When the (110) face of KHfO3 [C2/c] (7.7 Å thick film) is calculated with r2SCAN meta-GGA, the mean nearest-neighbour (NN) spacing is 2.019 Å, the slab thickness between the outermost nuclei is 5.935 Å and the minimum distance between any two atoms is 1.522 Å.

We ran r2SCAN meta-GGA on the (100) surface of Ta2WSi2 [P4/mbm] (13.1 Å film) and found that its mean nearest-neighbour (NN) spacing is 2.507 Å, its slab thickness between the outermost nuclei is 11.80 Å and its minimum distance between any two atoms is 2.406 Å.

When the (10-10) face of CoSnF6 [R-3] (6.0 Å thick film) is calculated with DFT (PBEsol), the mean nearest-neighbour (NN) spacing is 1.948 Å, the slab thickness between the outermost nuclei is 6.944 Å and the minimum distance between any two atoms is 1.858 Å.

We ran r2SCAN meta-GGA on the (110) surface of Mg3La4Y [P4/mmm] (13.6 Å film) and found that its mean nearest-neighbour (NN) spacing is 3.388 Å, its slab thickness between the outermost nuclei is 11.21 Å and its minimum distance between any two atoms is 3.342 Å.

We ran HSE06 hybrid DFT on the (101) face of AgBiF4 [P4/mmm] (6.5 Å thick film) and found that its mean nearest-neighbour (NN) spacing is 2.313 Å, its slab thickness between the outermost nuclei is 4.835 Å and its minimum distance between any two atoms is 2.198 Å.

We ran HSE06 hybrid DFT on the (11-20) face of SrMg2As2 [P-3m1] (4.4 Å thick film) and found that its mean nearest-neighbour (NN) spacing is 2.679 Å, its slab thickness between the outermost nuclei is 2.223 Å and its minimum distance between any two atoms is 2.580 Å.

We ran r2SCAN meta-GGA on the (100) surface of NaCuZrTe3 [Pnma] (14.7 Å film) and found that its mean nearest-neighbour (NN) spacing is 2.797 Å, its slab thickness between the outermost nuclei is 12.65 Å and its minimum distance between any two atoms is 2.601 Å.

We ran r2SCAN meta-GGA on the (0001) face of Ga2PAs [R-3m] (13.0 Å thick film) and found that its mean nearest-neighbour (NN) spacing is 2.406 Å, its slab thickness between the outermost nuclei is 10.69 Å and its minimum distance between any two atoms is 2.383 Å.

When the (101) face of Ta5Mo4 [I4/mmm] (12.1 Å thick film) is calculated with r2SCAN meta-GGA, the mean nearest-neighbour (NN) spacing is 2.671 Å, the slab thickness between the outermost nuclei is 10.80 Å and the minimum distance between any two atoms is 2.550 Å.

When the (11-20) face of Ti4InBiN2 [P-6m2] (8.0 Å thick film) is calculated with r2SCAN meta-GGA, the mean nearest-neighbour (NN) spacing is 2.252 Å, the slab thickness between the outermost nuclei is 7.798 Å and the minimum distance between any two atoms is 1.976 Å.

We ran r2SCAN meta-GGA on the (001) surface of BaIrIn2 [Cmcm] (8.1 Å film) and found that its mean nearest-neighbour (NN) spacing is 2.801 Å, its slab thickness between the outermost nuclei is 6.834 Å and its minimum distance between any two atoms is 2.683 Å.

When the (10-10) face of Ca2MgAg3 [P-3m1] (4.3 Å thick film) is calculated with r2SCAN meta-GGA, the mean nearest-neighbour (NN) spacing is 2.870 Å, the slab thickness between the outermost nuclei is 3.423 Å and the minimum distance between any two atoms is 2.797 Å.

When the (010) face of KHg2AlS4 [I222] (11.2 Å thick film) is calculated with HSE06 hybrid DFT, the mean nearest-neighbour (NN) spacing is 2.432 Å, the slab thickness between the outermost nuclei is 10.33 Å and the minimum distance between any two atoms is 2.271 Å.

We ran r2SCAN meta-GGA on the (100) face of IrNiSi [P4/nmm] (12.2 Å thick film) and found that its mean nearest-neighbour (NN) spacing is 2.325 Å, its slab thickness between the outermost nuclei is 10.60 Å and its minimum distance between any two atoms is 2.294 Å.

When the (010) surface of In5P2As2Sb [Cm] (8.6 Å film) is calculated with HSE06 hybrid DFT, the mean nearest-neighbour (NN) spacing is 2.581 Å, the slab thickness between the outermost nuclei is 7.501 Å and the minimum distance between any two atoms is 2.517 Å.

We ran r2SCAN meta-GGA on the (110) face of TiW4 [I4/m] (10.0 Å thick film) and found that its mean nearest-neighbour (NN) spacing is 2.625 Å, its slab thickness between the outermost nuclei is 8.669 Å and its minimum distance between any two atoms is 2.530 Å.